| formula | space group | system | theory | remark | result | measured |
|---|---|---|---|---|---|---|
| Ga₂Pt₂CoMnTi₂ | P4̄m2, #115 | - | DFT (r2SCAN) | - | EFG asymmetry (Ga) 0.11 | - |
| a-Al₀.₈Ta₀.₂O₁.₇ on top of ML WS₂ | - | - | DFT (r2SCAN) | a learned potential made the glass; this method failed its lab check | insulator mass density ρ 4.182 g cm⁻³; ε_inf (insulator) 2.951 | - |
| Ag₂PtIrBa₆ | R3, #146 | 193Ir Mössbauer effect | DFT (r2SCAN) | - | quadrupole splitting (QS) at the Ir site -0.23 mm/s; EFG Vzz (Ir) -1.52 ×10²¹ V/m²; EFG asymmetry (Ir) 0.00 | - |
| amorphous B₁₉Fe₇₁W₁₀ | - | - | DFT (r2SCAN) | a learned potential made the glass; the density missed its lab check | mean coordination by solid-angle shells 12.310; mean bond length by solid-angle shells 2.503 Å | - |
| Au₂AgCa₈ | Cm, #8 | - | DFT (r2SCAN) | - | EFG Vzz (Au) -10.3 ×10²¹ V/m²; EFG asymmetry (Au) 0.44; Au NQCC (absolute value) 136 MHz; highest pure quadrupole resonance frequency of gold 70.3 MHz | - |
| Li₂Ti₆O₁₃ (lithium hexatitanate) | C2/m, #12 | O self-interstitial | r2SCAN with HSE06 band edges | - | classical barrier for nonradiative electron capture in the +1 charge state 0.22 eV | - |
| IrY₂Si₂ | P4/mbm, #127 | 193Ir Mössbauer effect | DFT (r2SCAN) | - | quadrupole splitting (QS) at the Ir site 0.86 mm/s; EFG Vzz (Ir) 5.55 ×10²¹ V/m²; EFG asymmetry (Ir) 0.00 | - |
| Fe₂CaSi₂B | P4/mmm, #123 | - | r2SCAN+SOC | - | orbital moment μL of Fe for spins parallel to the c axis 0.021 μB; orbital moment μL of Si for spins parallel to the c axis -0.003 μB; orbital moment μL of B for spins parallel to the c axis -0.003 μB; orbital moment per Fe atom (M ∥ a) 0.047 μB; orbital moment per Si atom (M ∥ a) -0.001 μB; orbital moment per B atom (M ∥ a) 0.001 μB | - |
| ScCo2Al | P4/mmm | - | r2SCAN+SOC | - | magnetic anisotropy energy density -0.59 MJ/m³; magnetic anisotropy ΔE -0.098 meV per magnetic atom | - |
| InAs (100) (F4̄3m) covered by CdSnAs₂ (100) (I4̄2d), coincidence cell 3 | - | - | r2SCAN+rVV10 with dielectric-dependent hybrid r2SCAN band edges | not checked against measurements | barrier height for holes going from CdSnAs₂ to InAs 0.06 eV; barrier height for electrons going from InAs to CdSnAs₂ -0.04 eV | - |
| InCdBr₃ | Pnma, #62 | - | r2SCAN+rVV10 and r2SCAN | - | Frohlich constant for electrons 5.05; electron polaron binding energy 79 meV | - |
| MnLaCsS₃ | Cmcm, #63 | - | r2SCAN+SOC | - | orbital moment μL of Mn for spins parallel to the c axis 0.004 μB; orbital moment per Mn atom for M ∥ [0.17 1 0] 0.008 μB | - |
| AgInTe2 | I-42d | on the r2SCAN+rVV10 structure | G0W0@r2SCAN, plus r2SCAN's shift by spin-orbit coupling | - | calculated band gap Eg 0.93 eV | band gap = 0.99 eV (300 K, indirect, absorption) |
| InRh₂Ba | R3̄m, #166 | - | DFT (r2SCAN) | - | energy above the convex hull 6 meV per atom | - |
| YCu2Au4 | I4/mmm | 197Au Mössbauer spectrum | DFT (r2SCAN) | - | quadrupole splitting (QS) at the Au site 1.78 mm/s; EFG Vzz (Au) 16.7 ×10²¹ V/m²; EFG asymmetry (Au) 0.17 | - |
| Mn2Ni9Al | P4/mmm | - | r2SCAN+SOC | - | orbital moment μL of Mn for spins parallel to the c axis 0.012 μB; orbital moment per Mn atom (M ∥ a) 0.012 μB | - |
| Au₂SrSi₂ | I4/mmm, #139 | - | DFT (r2SCAN) | - | EFG Vzz (Au) -5.80 ×10²¹ V/m²; EFG asymmetry (Au) 0.00 | - |
| Ni2Pd8Al | C2/m | - | r2SCAN+SOC | - | orbital moment per Ni atom for M ∥ [0.11 0 1] 0.083 μB | - |
| CrRhIr2 | Ama2 | - | r2SCAN+SOC | - | magnetic anisotropy energy density 3.21 MJ/m³; magnetic anisotropy ΔE 1.1 meV per magnetic atom | - |
| Ba₂NH (barium nitride hydride) | R3̄m, #166 | La substituting for Ba, at the chemical potential limit most favorable to the defect | r2SCAN with HSE06 band edges | further charges may be stable | formation energy (charge +1, Fermi level at VBM) -1.48 eV; formation energy (charge 0, Fermi level at VBM) 0.50 eV | - |
| Zn₄Ni₁₅Ti | P4/mmm, #123 | - | r2SCAN+SOC | - | magnetic anisotropy energy density -0.053 MJ/m³; magnetic anisotropy ΔE -0.0052 meV per magnetic atom | - |
| IrNiBiO₆ | P4₂nm, #102 | - | DFT (r2SCAN) | - | Néel point 125 K; mean-field transition temperature TMF 171 K; θCW 31 K; bandwidth of the spin-wave dispersion 89 meV; spin-wave velocity along the fastest direction 13 km s⁻¹; minimum spin-wave velocity 10 km s⁻¹ | - |
| AuNi₂MnN | P4/mmm, #123 | - | DFT (r2SCAN) | - | EFG Vzz (Au) -4.62 ×10²¹ V/m²; EFG asymmetry (Au) 0.18; Au NQCC (absolute value) 61.1 MHz; highest pure quadrupole resonance frequency of gold 30.7 MHz | - |
| Cu₃PSe₃S | Cm, #8 | Se self-interstitial, at the chemical potential limit most favorable to the defect | r2SCAN with HSE06 band edges | - | formation energy (charge +2, Fermi level at VBM) 2.79 eV; formation energy (charge -1, Fermi level at VBM) 3.67 eV; formation energy (charge -2, Fermi level at VBM) 5.38 eV | - |
| Ca₄C₃S | R3m, #160 | - | r2SCAN+rVV10 | - | worst-axis resistivity scaling figure of merit ρ0 × λ 862 ×10⁻¹⁶ Ω m²; degree of spin polarization of the current 100 % | - |
| NaCu₂Se₂O₁₀H₂ | C2/m, #12 | - | DFT (r2SCAN) | - | density of states effective mass for electrons 6.8 m₀; effective density of states for electrons at T = 300 K 4.4e+20 cm^-3; energy difference from the first conduction band to the next with the same spin 1.05 eV; energy of the opposite-spin conduction band minimum above the CBM 0.10 eV; effective mass of holes 3.3 m₀; hole density-of-states effective mass 2.1 m₀ | - |
| CuF₃ (copper(III) fluoride) | Im3̄, #204 | at T = 600 K | DFT (r2SCAN) | - | 50% thermal conductivity accumulation frequency at 100 nm grain size 95 cm⁻¹; 90% thermal conductivity accumulation frequency at 100 nm grain size 341 cm⁻¹ | - |
| AuYS₂ | C2/c, #15 | 197Au Mössbauer effect | r2SCAN+rVV10 | - | quadrupole splitting (QS) at the Au site -5.12 mm/s; EFG Vzz (Au) -48.2 ×10²¹ V/m²; EFG asymmetry (Au) 0.11 | - |
| ZnCuV | Cmme, #67 | - | DFT (r2SCAN) | - | energy above the convex hull 67 meV per atom | - |
| SiO₂ (100) (I4̄2d)/ThSe₂ (101) (Pnma) interface | - | - | r2SCAN+rVV10 | - | W_sep 0.92 J m-2; interfacial dipole -0.91 eV | - |
| TaGdNaKO₅ | P4/nmm, #129 | - | r2SCAN+SOC | - | magnetic anisotropy energy density -0.22 MJ/m³; magnetic anisotropy ΔE -0.18 meV per magnetic atom | - |
| MnScInS3 | Cmcm | - | r2SCAN+SOC | - | orbital moment per Mn atom for M ∥ [0.10 1 0] 0.008 μB; orbital moment per Mn atom for M ∥ [1 −0.01 0] 0.007 μB | - |